With r²SCAN, we obtain for a Sr dopant on a Hf site (Sr(Hf)) in monoclinic HfO2 (net spin moment: 0 μB for charge 0, 1 μB for charge -1, metastable defect configuration for charge -1) (remark: one charge is never the lowest (negative U); one vibration describes it poorly; from an extrapolated curve; such values missed their lab check) a Huang-Rhys parameter for charge state 0, from the relaxed geometry of charge state -1 of 63.
With DD-r2SCAN, we obtain for Ru at an interstitial site (Ru(i)) in corundum (Al2O3) (total magnetic moment 2 μB for q = 0 and 1 μB for q = -1) (remark: the spin is unsure; a lower electronic state was found; one charge is never the lowest (negative U); one vibration describes it poorly; such values missed their lab check) a Huang-Rhys parameter for charge state 0, from the relaxed geometry of charge state -1 of 86, an effective phonon frequency ħΩ for charge state 0 in the 0/-1 configuration coordinate diagram of 27 meV, an effective phonon frequency ħΩ for charge state -1 in the 0/-1 configuration coordinate diagram of 29 meV and a PL FWHM (0 K, hole capture, initial charge -1) of 0.56 eV.
Calculations on Zn on Si's site in β-Si3N4 (space group P63/m) (net spin 1 μB at charge +1 and 2 μB at charge 0) with DD-r2SCAN (remark: the spin is unsure; a lower electronic state was found; one vibration describes it poorly; from an extrapolated curve; such values missed their lab check) yield a Huang-Rhys parameter for charge state +1, from the relaxed geometry of charge state 0 of 15.
Calculations on a Te dopant on an O site (Te(O)) in β-Ga2O3 (space group C2/m) (O site with 3 Ga ligands, mean bond length 1.91 Å, net spin moment 0 μB when the charge is +4 and 1 μB when it is +3) with HSE (remark: the same atoms are lower as another defect; a lower electronic state was found; one charge is never the lowest (negative U); one vibration describes it poorly; from an extrapolated curve; such values missed their lab check) yield a Huang-Rhys parameter for charge state +3, from the relaxed geometry of charge state +4 of 53.
Calculations on C on Si's site in alpha-quartz SiO2 (space group P3221) (net spin 1 μB at charge +1 and 0 μB at charge 0) with DD-r2SCAN (remark: one vibration describes it poorly; such values missed their lab check) yield a Huang-Rhys parameter for charge state +1, from the relaxed geometry of charge state 0 of 81, an effective phonon frequency ħΩ for charge state +1 in the +1/0 configuration coordinate diagram of 28 meV, a Huang-Rhys parameter for charge state 0, from the relaxed geometry of charge state +1 of 42, an effective phonon frequency ħΩ for charge state 0 in the +1/0 configuration coordinate diagram of 70 meV and a luminescence band width at 0 K for capture of an electron by the defect with charge +1 of 0.54 eV.
Calculations on the P–H complex (P(Si)–H(i)) in 4H-SiC (space group P6_3mc) (Si k-site, spin moment 0 μB at q = +2, 1 μB at q = +1, not the ground-state structure at q = +1 but a metastable one) with DD-r2SCAN (remark: one charge is never the lowest (negative U); it has rearranged away from the named sites; the pair isn't bound at some charges; one vibration describes it poorly; from an extrapolated curve; such values missed their lab check) yield a Huang-Rhys parameter for charge state +1, from the relaxed geometry of charge state +2 of 17.
With DD-r2SCAN, we obtain for a Se dopant on an O site (Se(O)) in InGaZnO4 (indium gallium zinc oxide) (space group P2/m) (cation-ordered structure, O site coordinated by 1 Ga + 3 In, average distance 2.15 Å, total magnetic moment 1 μB for q = +3 and 0 μB for q = +2, metastable configuration for q = +2) (remark: it has rearranged away from the named sites; one charge is never the lowest (negative U); an unsure charge correction; one vibration describes it poorly; such values missed their lab check) a Huang-Rhys parameter for charge state +3, from the relaxed geometry of charge state +2 of 52, an effective phonon frequency ħΩ for charge state +3 in the +3/+2 configuration coordinate diagram of 15 meV, a Huang-Rhys parameter for charge state +2, from the relaxed geometry of charge state +3 of 96, an effective phonon frequency ħΩ for charge state +2 in the +3/+2 configuration coordinate diagram of 18 meV and a luminescence band width at 0 K for capture of an electron by the defect with charge +3 of 0.44 eV.